DFT results

alpha-Al₂O₃ in R3̄c, No. 167, Sc_Al, charge -1, spin 1/2, about C1 symmetry, nucleus: Sc with 6 O at 2.04 to 2.19 Å, part of the defect and with the most spin; r2SCAN on HSE06 geometries (remark: transition-metal guests' couplings missed their lab check; the orbital term is left out, and may be large); ⁴⁵Sc isotropic hfc constant 11.9 MHz; axial ⁴⁵Sc HFC parameter b (A∥ = A_iso + 2b) 34.1 MHz
AlN, Hf_Al-Sc_Al pair, charge 0, spin 1/2, about C1 symmetry, nucleus: Sc with 4 N at 2.05 to 2.11 Å, part of the defect and with the most spin; DFT-HSE06 (remark: transition-metal guests' couplings missed their lab check; the orbital term is left out, and may be large); ⁴⁵Sc isotropic hfc constant 23.2 MHz; axial ⁴⁵Sc HFC parameter b (A∥ = A_iso + 2b) 31.0 MHz
monoclinic HfO2 in P21/c, Sc on Hf's site next to interstitial Cu, charge -1, spin 1/2, about C1 symmetry, nucleus: Sc with 7 O at 2.11 to 2.31 Å and 1 Cu at 2.58 Å, part of the defect, 2.58 Å from the atom with the most spin; PBEsol on HSE06 geometries (remark: transition-metal guests' couplings missed their lab check; this charge is never the stable one); ⁴⁵Sc isotropic hfc constant -2.23 MHz; axial ⁴⁵Sc HFC parameter b (A∥ = A_iso + 2b) 0.67 MHz
GaN, Sc_Ga-Fᵢ pair, charge 0, spin 1/2, about Cs symmetry, nucleus: Sc with 1 F at 1.94 Å and 4 N at 2.04 to 2.46 Å, part of the defect, 3.12 Å from the atom with the most spin; PBEsol on HSE06 geometries (remark: transition-metal guests' couplings missed their lab check; this charge is never the stable one); ⁴⁵Sc isotropic hfc constant -5.92 MHz; axial ⁴⁵Sc HFC parameter b (A∥ = A_iso + 2b) 0.69 MHz